Simulation summary

Calculations on Zn substituting for Al (site 2 of 2) in Hf4Nb2Al3C3 in C2/c (1 in 6) with r²SCAN+SOC yield an electronic density of states near the Fermi level (within about 0.4 eV) of 0.346 states/eV per atom. With r2SCAN, we obtain for the (100) surface of Ga2Al3O8 in C2/m (4.5 Å film) a WF of 6.63 eV. With r2SCAN, we obtain for the (0001) surface of Nb4W3 in R-3m (6.5 Å film) a mean nearest-neighbor separation of 2.644 Å, a distance between the top and bottom atomic planes of the slab of 5.014 Å and a closest atom–atom distance of 2.507 Å. Calculations on Bi substituting for Y in Y2Pd9Te in P4/mmm (1 in 4) with r2SCAN yield an a of 4.084 Å, a lattice parameter c of 12.26 Å, a mean dopant-site bond length (CN = 12) of 2.891 Å and a relative change in volume per atom of 0.265 %. With TM, we obtain for orthorhombic Sn₃ZnO₄ in Amm2 a computed maximum bandgap in the neighbourhood of the Fermi energy of 0.626 eV and a computed highest occupied to lowest unoccupied eigenvalue gap of 0.626 eV. With GAM, we obtain for orthorhombic Sc₂S₂Se (100) in Immm (3.7 Å film) an electron affinity χ of 4.11 eV. Calculations on a substitutional ruthenium impurity at the rhodium site (RuRh) (next to 8 Pt and 4 Rh) in monoclinic Rh₃Pt₄Pd in C2/m (1 in 12) with r2SCAN yield a ΔE_sub of 0.02 eV. Calculations on monoclinic Li₂Al₂SeS₃ in C2 with HSE06 yield an electron band mass of 0.41 m₀. With LDA (VWN), we obtain for La substituting for Ce in CeNi2 in Fd-3m (1 in 8) an electronic density of states near the Fermi level (within about 0.4 eV) of 1.976 states/eV per atom. With HSE06, we obtain for a substitutional vanadium impurity at the silicon site in tetragonal ZrNi₂Si₂ in I4/mmm (1 in 10) a ΔE_sub of 3.06 eV. With PBEsol, we obtain for orthorhombic FeCoPt₄Ni₆ in Immm a net spin moment of 0.86 μB/atom. Calculations on a neutral Ir-on-Al antisite (11-fold site) in HfIrAl5 in P4/mmm (56-atom cell) with PBEsol yield an electronic density of states near the Fermi level (within about 0.4 eV) of 0.329 states/eV per atom. Calculations on tetragonal Y₃Au₂Zn in P4/mmm with PBEsol yield a softest optical mode frequency at q = 0 (negative if unstable) of 50.01 cm-1. Calculations on a substitutional tin impurity at the bismuth site (SnBi) in hexagonal K₄Na₂AsBi in P6̄m2 (1 in 4) with BLYP (remark: doubtful: the moment doesn't fit the electron count, so bands are partly filled on this k-mesh) yield a computed highest occupied to lowest unoccupied eigenvalue gap of 0.000 eV. With HSE06, we obtain for a substitutional tantalum impurity at the rhodium site (TaRh) in L12 NbRh₃ (16.7% Ta) an electronic density of states near the Fermi level (within about 0.4 eV) of 0.487 states/eV per atom. Calculations on the neutral indium vacancy (VIn) (site 1 of 3) in triclinic In₃Ga₂Al₂As₇ in P1 (28-atom cell, from the pure elements) with PBEsol (remark: doubtful) yield a formation energy of 3.16 eV. Calculations on the neutral hafnium vacancy (VHf) in monoclinic Hf₂SnGeO₈ in C2/m (36-atom cell, from the pure elements) with r2SCAN yield a formation energy of 17.52 eV. Calculations on tetragonal Ta₃W in P4/mmm with PET-MAD-S 1.6 (machine-learned potential) yield a θ_D from elastic constants of 205.0 K. With r²SCAN+SOC, we obtain for monoclinic RhPt₈Al₂ (100) in C2/m (13.3 Å film) an electronic density of states near the Fermi level (within about 0.2 eV) of 0.948 states/eV per atom. Calculations on O′3-type Na₃SbCo₂O₆ with HISS yield an electron band mass of 0.46 m₀. Calculations on Ti3Fe2Cu in P4/mmm with r2SCAN yield an electronic density of states near the Fermi level (within about 0.4 eV) of 0.640 states/eV per atom. Calculations on a neutral Y vacancy in Y2Pd4GaSn3 in P-4m2 (30-atom cell, from the pure elements) with r2SCAN yield a formation energy of 3.57 eV. Calculations on a neutral Zr-on-Li antisite (site 2 of 2) in Rb2Li2ZrTe4 in C2 (36-atom cell) with r2SCAN yield a computed highest occupied to lowest unoccupied eigenvalue gap of 0.660 eV. Calculations on a sheet of ZrSnSe4 in P21/m (1 layer) with r²SCAN+rVV10 yield a computed minimum vertical band gap of 1.266 eV.